{"compound": "bare Mo(110)", "system": "Mo(C6H6)2 adsorbed on a full inhibitor layer of butanethiol (bound by BuSH → C4H9S* + ½ H2; 5.9 per nm²), less one molecule per cell,, 1.54 nm² cell", "method": "r2SCAN+rVV10", "shortest distance from the molecule's H to an inhibitor's H [Å]": 2.17, "height of the precursor's Mo above the undisturbed layer's top heavy atom [Å]": 3.5, "net Bader charge of the adsorbed molecule [e]": 0.02}
{"compound": "amorphous HfO2 with 6.7 OH per nm²", "system": "methoxo(methyl)bis(methylcyclopentadienyl)hafnium adsorbed on a full inhibitor layer of bis(dimethylamino)dimethylsilane (bound by SiMe2(NMe2)2 + H* → SiC4H12N* + C2H7N; 1.7 per nm²), 1.19 nm² cell", "method": "r2SCAN+rVV10", "remark": "one patch of a glass that a learned potential made", "shortest distance from the molecule's H to an inhibitor's H [Å]": 1.97, "height of the precursor's Hf above the undisturbed layer's top heavy atom [Å]": 0.8, "net Bader charge of the adsorbed molecule [e]": 0.00}
{"compound": "TiN (100), bare", "system": "(1-ethyl-1,4-cyclohexadiene)(ethylbenzene)ruthenium adsorbed on a full inhibitor layer of butanethiol (bound by BuSH → C4H9S* + ½ H2; 5.6 per nm²), in-plane cell area 1.78 nm²", "method": "r2SCAN+rVV10", "remark": "the reference layer relaxed to a lower form", "shortest distance from the molecule's H to an inhibitor's H [Å]": 2.25, "height of the precursor's Ru above the undisturbed layer's top heavy atom [Å]": 4.5, "net Bader charge of the adsorbed molecule [e]": 0.01}
{"compound": "amorphous Si3N4 with surface densities of 4.3 NH2 and 4.3 NH per nm²", "system": "(1,3-cyclohexadiene)(p-cymene)ruthenium adsorbed on a full inhibitor layer of acetylacetone (enol) (bound by Hacac + NH2* → C5H7O2* + NH3; 3.4 per nm²), less one molecule per cell,, in-plane cell area 1.16 nm²", "method": "r2SCAN+rVV10", "remark": "crowded by its periodic images; one patch of a glass that a learned potential made; the slab has a lower form", "shortest distance from the molecule's H to an inhibitor's H [Å]": 2.01, "height of the precursor's Ru above the undisturbed layer's top heavy atom [Å]": 2.1, "net Bader charge of the adsorbed molecule [e]": 0.01}